Simulation summary

NiMgGe (space group Pnma) was studied in r2SCAN meta-GGA (remark: not checked against measurements), where its Ge p-state weight in the summed PDOS at E_F equals 39 %.
epsilon-Cu3Sn (space group Pmmn) (with the a axis shorter than b) was studied in r2SCAN meta-GGA (remark: not checked against measurements), where its Cu s-orbital share of the PDOS at E_F equals 13 %, its Cu p-state weight in the summed PDOS at E_F equals 12 %, its Cu d-orbital share of the PDOS at E_F equals 29 %, its Sn s-orbital share of the PDOS at E_F equals 6 % and its Sn p-state weight in the summed PDOS at E_F equals 40 %.